PET-OMat-S (machine-learned potential) run on AlMo5W3 (Imm2) (remark: without LO-TO splitting) finished: highest zone-center phonon = 309 cm⁻¹
PBEsol run on Sc4PdAu2Ga (No. 166) (remark: without LO-TO splitting) finished: highest zone-center phonon = 227 cm⁻¹
PET-OMat-S (machine-learned potential) run on Y2MnCo3 (No. 166) (remark: without LO-TO splitting) finished: highest zone-center phonon = 252 cm⁻¹
PET-OMat-S (machine-learned potential) run on PbCu3InS4 (No. 40) (remark: without LO-TO splitting) finished: highest zone-center phonon = 333 cm⁻¹
MACE-MPA-0 (machine-learned potential) run on SbAl6P7 (R3m) (remark: without LO-TO splitting) finished: highest zone-center phonon = 439 cm⁻¹
WC run on Ag5FBr4 (No. 139) (remark: without LO-TO splitting) finished: highest zone-center phonon = 270 cm⁻¹
SevenNet-l3i5+D3(BJ) (machine-learned potential) run on AcCuF6 (No. 166) (remark: not the ground state; without LO-TO splitting) finished: highest zone-center phonon = 491 cm⁻¹
MACE-MPA-0 (machine-learned potential) run on ordered Cs1.5Na1.5Sb (No. 156) (remark: without LO-TO splitting) finished: highest zone-center phonon = 155 cm⁻¹